Calculated properties

At the LDA level, Cr at infinite dilution in MAX-phase Zr₂GaC shows a heat of solution of Cr on Zr's site of 1.01 eV, a heat of solution of Cr on Zr's site at saturation of 1.01 eV and a change of volume by one atom of Cr on Zr's site of -10.4 Å³.